[DFT (PBEsol)] NiLa₂P (No. 62) (remark: without LO-TO splitting): highest optical phonon frequency at Γ = 283 cm^-1
[GW (G₀W₀@r²SCAN)] Al₂In₄P₅As (No. 156): theoretical band gap = 1.57 eV
[DFT (r2SCAN)] BaSrGa6AlIn (Imm2): theoretical band gap = 0.00 eV
[DFT (r2SCAN)] Au₂O (No. 74) (remark: doubtful): ΔEf = 0.22 eV/atom
[PBEsol+DMFT] Ti₂FeGe₂ (No. 127): theoretical band gap = 0.00 eV
[rev-vdW-DF2] CrPdSe₄ (No. 10), spins antiparallel between neighbouring (100) planes: average volume per atom = 20.1 A^3/atom
[vdW-DF2] L12 Fe₃Ge: theoretical band gap = 0.00 eV
[DFT (r2SCAN)] La2Pd4Pt2Al (C2/m): DOS within ~0.2 eV of EF = 0.345 states/eV per atom